α-cristobalite SiO2(101) with 4.9 Cl per nm², reaction RuO4 → RuO4 (which only trades O with the surface, and is left with no bond to it), 1.63 nm² cell
functional: r2SCAN+rVV10
qB(reacting Si, TS) from Bader charge analysis: 3.33 e
qB(reacting Ru, TS) from Bader charge analysis: 2.47 e

O-precovered Mo(110) (θ = 0.5 ML, threefold hollows, 2×1 structure), reaction Ru(tmm)(CO)3 → RuC6H6O2* + CO* (Ru(tmm)(CO)3 = tricarbonyl(trimethylenemethane)ruthenium) at a full inhibitor layer of butanethiol (bound by BuSH → C4H9S* + ½ H2; 5.0 per nm²), less one molecule per cell,, 1.82 nm² cell, gas at 10 Pa
functional: transition-state theory on optB88-vdW//r2SCAN+rVV10
remark: not checked against measurements; a higher saddle may lie on the way; an unconfirmed saddle; the product can fall back, so it assumes a further step that takes 1 s; the reference layer relaxed to a lower form; with estimated vibrations
log10(net TOF / s⁻¹) at 150 °C, without competing reactions: -22.6
log10(net TOF / s⁻¹) at 250 °C, without competing reactions: -21.2
log10(net TOF / s⁻¹) at 350 °C, without competing reactions: -20.2

bare Ru(0001), tetrakis(dimethylamido)hafnium adsorbed on a full inhibitor layer of butylsilane (bound by SiH3(nBu) → SiC4H10* + H2; 6.3 per nm²), 1.57 nm² cell
functional: optB88-vdW//r2SCAN+rVV10
remark: not checked against measurements; the reference layer relaxed to a lower form
adsorption energy for molecular (undissociated) adsorption, negative if favorable: -0.87 eV

amorphous HfO2 with 6.7 OH/nm², methoxo(methyl)bis(methylcyclopentadienyl)hafnium adsorbed on a full inhibitor layer of ethanol (bound by EtOH + OH* → C2H5O* + H2O; 5.9 per nm²), 1.19 nm² cell, gas at 10 Pa
functional: transition-state theory on HSE06-D3(BJ)//r2SCAN+rVV10
remark: not checked against measurements; one patch of a glass that a learned potential made; with estimated vibrations
lg θeq for molecular adsorption at 250 °C, with no reactions considered: -7.0

clean W(110), reaction WCl5 → WCl4* + Cl* at a full inhibitor layer of aniline (bound by aniline → C6H6N* + ½ H2; 2.7 per nm²), less one molecule per cell,, 1.48 nm² cell, gas at 10 Pa
functional: transition-state theory on r2SCAN+rVV10
remark: not checked against measurements; an upper limit; with estimated vibrations
log10(net TOF / s⁻¹) at 250 °C, without competing reactions: 4.1
log10(net TOF / s⁻¹) at 400 °C, without competing reactions: 4.0
log10(net TOF / s⁻¹) at 550 °C, without competing reactions: 4.0

clean Cu(111), reaction Si(OH)(OtBu)3 → Si(OtBu)3* + OH* (Si(OH)(OtBu)3 = tris(tert-butoxy)(hydroxy)silane), 1.48 nm² cell
functional: r2SCAN+rVV10
remark: not checked against measurements
annealed-surface reaction energy, separated reactants to adsorbed products: -0.45 eV

dimerized Si(100)-(2×1) slab bearing one OH per dimer along one side of the row and one H per dimer along the other, reaction O-H* + HfCp(NMe2)3 → O-Hf(NMe2)3* + CpH (HfCp(NMe2)3 = (cyclopentadienyl)tris(dimethylamido)hafnium), 1.18 nm² cell
functional: rev-vdW-DF2//r2SCAN+rVV10
remark: not checked against measurements
reaction energy with the products still adsorbed, referenced to the separated reactants: -0.60 eV
reaction energy between isolated reactants and isolated products: -0.68 eV
ΔE, separated reactants → separated products, annealed surface: -0.77 eV
reaction energy for desorption of the gaseous product: -0.08 eV

amorphous WO3 with 4.1 OH per nm² (a model of tungsten's native oxide), reaction O-H* + HfCl4 → O-HfCl3* + HCl at a full inhibitor layer of 3-hexyne (bound by hexyne + H* → C6H11*; 2.7 per nm²), less one molecule per cell,, 1.46 nm² cell, gas at 10 Pa
functional: transition-state theory on HSE06-D3(BJ)//r2SCAN+rVV10
remark: not checked against measurements; one patch of a glass that a learned potential made; with estimated vibrations
log10(net TOF / s⁻¹) at 150 °C, without competing reactions: 3.5
log10(net TOF / s⁻¹) at 250 °C, without competing reactions: 3.0
log10(net TOF / s⁻¹) at 350 °C, without competing reactions: 2.6

TiN(111) covered by a complete O layer continuing the N sublattice, with H on one third of the O atoms, reaction O-H* + Ru(cymene)(chd) → O-Ru(cymene)(chd·H)* (Ru(cymene)(chd) = (1,3-cyclohexadiene)(p-cymene)ruthenium), 0.93 nm² cell
functional: r2SCAN+rVV10
remark: this method missed its lab check on barriers; a higher saddle may lie on the way; crowded by its periodic images
barrier height measured from the adsorbed state: 1.30 eV
energy of the transition state with respect to the separated reactants: -0.06 eV

clean Co(0001), reaction CoCp(CO)2 → Co(C5H5)(CO)* + CO* (CoCp(CO)2 = dicarbonyl(cyclopentadienyl)cobalt) at a full inhibitor layer of (dimethylamino)trimethylsilane (bound by SiMe3(NMe2) → SiC5H14N* + ½ H2; 2.0 per nm²), 1.47 nm² cell
functional: rev-vdW-DF2//r2SCAN+rVV10
remark: not checked against measurements; from a constrained structure, not a true saddle
energy of the transition state with respect to the separated reactants: -1.18 eV
barrier height measured from the adsorbed state: 0.39 eV
transition-state energy difference between the inhibited and uninhibited surfaces (inhibited − uninhibited, each at its best site): 1.21 eV

a-Al2O3 (F coverage: 7.2 nm⁻²), reaction Ru(tmm)(CO)3 → Ru(tmm)(CO)2* + CO (Ru(tmm)(CO)3 = tricarbonyl(trimethylenemethane)ruthenium) at a full inhibitor layer of (dimethylamino)trimethylsilane (bound by SiMe3(NMe2) → SiMe3(NMe2)*; 0.9 per nm²), 1.11 nm² cell
functional: optB88-vdW//r2SCAN+rVV10
remark: not checked against measurements; one patch of a glass that a learned potential made; the slab has a lower form
energy of the transition state with respect to the separated reactants: 0.66 eV
barrier height measured from the adsorbed state: 1.75 eV
transition-state energy difference between the inhibited and uninhibited surfaces (inhibited − uninhibited, each at its best site): 0.29 eV
reaction energy with the products still adsorbed, referenced to the separated reactants: 0.57 eV
reaction energy between isolated reactants and isolated products: 0.83 eV

amorphous MoO3 slab with a surface OH density of 4.1 per nm², modeling the native oxide on molybdenum, tricarbonyl(trimethylenemethane)ruthenium adsorbed on a full inhibitor layer of aniline (bound by aniline + OH* → C6H6N* + H2O; 2.7 per nm²), less one molecule per cell,, 1.46 nm² cell, gas at 10 Pa
functional: transition-state theory on HSE06-D3(BJ)//r2SCAN+rVV10
remark: not checked against measurements; one patch of a glass that a learned potential made; with estimated vibrations
lg θeq for molecular adsorption at 250 °C, with no reactions considered: -3.9

a-Si3N4 with 4.3 NH2/nm² and 4.3 NH/nm², reaction [C5H7O2]* + Ru(cymene)(chd) → [C5H7O2]Ru(cymene)* + chd (Ru(cymene)(chd) = (1,3-cyclohexadiene)(p-cymene)ruthenium) at a full inhibitor layer of acetylacetone (enol) (bound by Hacac + NH2* → C5H7O2* + NH3; 3.4 per nm²), 1.16 nm² cell, gas at 10 Pa
functional: transition-state theory on HSE06-D3(BJ)//r2SCAN+rVV10
remark: not checked against measurements; its edge-sharing tetrahedra may be unusually reactive; no saddle was found; one patch of a glass that a learned potential made; the products lie above the transition state; the slab has a lower form; with estimated vibrations
log10(net TOF / s⁻¹) at 150 °C, without competing reactions: -26.0
log10(net TOF / s⁻¹) at 250 °C, without competing reactions: -20.7
log10(net TOF / s⁻¹) at 350 °C, without competing reactions: -17.1

non-crystalline RuO2 skin on Ru(0001) carrying 3.8 OH groups per nm² (native oxide of ruthenium, modelled), trichloro(cyclopentadienyl)hafnium adsorbed, 1.57 nm² cell
functional: r2SCAN+rVV10
remark: a structure isn't fully relaxed; includes a change of the surface's moments; one patch of a glass that a learned potential made
supercell dipole moment change due to adsorption, positive when the positive end points to the vacuum: 0.07 e Å
ΔΦ: -0.08 eV
zero-point energy correction to the adsorption energy: 0.04 eV
harmonic adsorption entropy at 250 °C and 1 bar: -214 J/(mol K)